{"formula": "In5Mn7Ta8", "sg": "P4/mmm, No. 123", "xc": "r2SCAN meta-GGA", "D_calc [g/cm3]": 11.74, "ΔE vs. competing phases [meV atom⁻¹]": 44, "cohesive energy (E_coh) [eV per atom]": 4.96, "N(E_F) [per eV per atom]": 0.33}
{"formula": "SrCu3O3", "sg": "Amm2", "xc": "r2SCAN meta-GGA", "D_calc [g/cm3]": 4.95, "ΔE vs. competing phases [meV atom⁻¹]": 96, "cohesive energy (E_coh) [eV per atom]": 4.38, "N(E_F) [per eV per atom]": 0.03}
{"formula": "perovskite-type NbO3Rb", "sg": "Amm2, No. 38", "xc": "r2SCAN meta-GGA", "D_calc [g/cm3]": 5.45, "ΔE vs. competing phases [meV atom⁻¹]": 28, "cohesive energy (E_coh) [eV per atom]": 5.84}
{"formula": "NdPd3H4", "sg": "P-421m", "xc": "r2SCAN+rVV10", "D_calc [g/cm3]": 9.02, "ΔE vs. competing phases [meV atom⁻¹]": 10, "N(E_F) [per eV per atom]": 0.02}